r²SCAN+rVV10 with HSE06 band edges gives NbTe4(110) (P4/mcc)/Nb2O5(001) (C2/c) (remark: this method failed a lab check: a barrier's change between two metals on one substrate) an electron barrier height of 0.30 eV and a hole barrier height of 3.81 eV.
r²SCAN+rVV10 with HSE06 band edges gives Cr3C2(001) (Pnma)/ScAlO3(001) (Pnma) (remark: this method failed a lab check: a barrier's change between two metals on one substrate) an electron barrier height of 2.43 eV and a hole barrier height of 4.10 eV.